Compound & Case & Method & Remark & ⁹³Nb Fermi contact hyperfine coupling a$_{iso}$ [MHz] \\
\hline
monoclinic ZrO$_2$ & Mg on the Zr site neighboring Nb on the Zr site ($\mathrm{Mg_{Zr}}$–$\mathrm{Nb_{Zr}}$), charge -2, spin 1/2, about C1 symmetry, nucleus: Nb with 7 O at 1.99 to 2.28 Å, part of the defect and with the most spin & r²SCAN on HSE06 geometries & transition-metal guests' couplings missed their lab check; much of the isotropic part may be the PAW potential's error; the PAW potential put a test molecule's isotropic part far off; the orbital term is left out, and may be large; in a test radical the isotropic part was over 25% off the all-electron value & -257 \\